DFT results

Formula  Case  Functional  Remark  Result
clean monoclinic HfO2(-111) surface  gain peak (mostly the antisymmetric C-H stretch of CH3 bonded to Si) in the infrared difference spectrum (after less before, reacting groups only, field normal to the surface, 20 cm-1 line width) of the step SiMe3Cl → SiMe3* + Cl*, lateral cell size 1.3 nm²  r²SCAN+rVV10  such values missed their lab check in r2SCAN+rVV10; the product may have lower forms  harmonic wavenumber 3080 cm⁻¹
SiO2(101) (α-cristobalite, 4.9 single silanols/nm²)  band of the skeletal bend at CH bonded to two C and Ru (mixed with the antisymmetric Ru-C stretch of CH bonded to two C and Ru; the lower in wavenumber of 2 such; 2 modes per cell) at the reacting site before the step O-Ru(C5H5)* + H2O + H2O → O-Ru(OH)* + CpH + H2O (earlier: RuCp2 binds at O-H and loses Cp as CpH), lateral cell size 1.6 nm²  rev-vdW-DF2  such values missed their lab check in r2SCAN+rVV10  intensity-weighted band centre (harmonic) 561 cm⁻¹
β-Si3N4(0001) with NH2 and NH coverages of 6.0 and 6.0 nm⁻²  band of the N-H stretch of NH bonded to Hf and N (one mode per cell) at the reacting site after the step N-HfCl3* + N2H4 → N-HfCl2(NHNH2)* + HCl (earlier: HfCl4 binds at N-H and loses Cl as HCl), lateral cell size 1.5 nm²  r²SCAN+rVV10  such values missed their lab check in r2SCAN+rVV10; the product may have lower forms  harmonic wavenumber 3465 cm⁻¹; Morse-estimated fundamental ν01 3297 cm⁻¹; ω_harm (D in place of H) 2538 cm⁻¹
Mo(110) with a (2×1) half-layer of O in threefold hollows  band of the in-plane vibration of H bonded to three Mo (the lower in wavenumber of 2 such; one mode per cell) at the reacting site after the step H2S → SH* + H* (H2S dissociates at a bond to H), lateral cell size 1.1 nm²  r²SCAN+rVV10  such values missed their lab check in r2SCAN+rVV10; the product may have lower forms  harmonic wavenumber 696 cm⁻¹; ω_harm (D in place of H) 493 cm⁻¹
H-saturated Si(100)-2×1 (two H per dimer, one on each Si)  band of the umbrella of CH3 bonded to N (2 modes per cell) at the reacting site after the step Si-H* + Mo(NtBu)2(NMe2)2 → Si-Mo(NtBu)2(NMe2)* + HNMe2, lateral cell size 1.2 nm²  PBEsol  the product may have lower forms  intensity-weighted band centre (harmonic) 1357 cm⁻¹
corundum (aluminium oxide)  Ga substituting for Al adjacent to N substituting for O, charge +4, C1 symmetry, local vibrational mode: the highest of 2  PBEsol at r²SCAN's lattice  its lab check passed, but had no case like this  harmonic wavenumber 1010 cm⁻¹
amorphous InGaZnO4 slab bearing 6.9 OH per square nanometer of surface  band of the symmetric C-H stretch of CH3 bonded to C (3 modes per cell) at the reacting site before the step O-H* + O-SiH2(NHtBu)* → (O)2SiH2* + tBuNH2 (earlier: SiH2(NHtBu)2 binds at O-H and loses NHtBu as tBuNH2), lateral cell size 1.2 nm²  r²SCAN+rVV10  such values missed their lab check in r2SCAN+rVV10; one small patch, and a learned potential made the glass  intensity-weighted band centre (harmonic) 2993 cm⁻¹; Morse-estimated fundamental ν01 2863 cm⁻¹; ω_harm (D in place of H) 2151 cm⁻¹
gallium mononitride  B substituting for Ga, charge +1, C3v symmetry, local vibrational mode: the 5th highest of 6, in a phonon gap  r2SCAN  its lab check passed, but had no case like this  harmonic wavenumber 418 cm⁻¹; harmonic LVM frequency for ¹⁰B instead of ¹¹B at the defect B site 424 cm⁻¹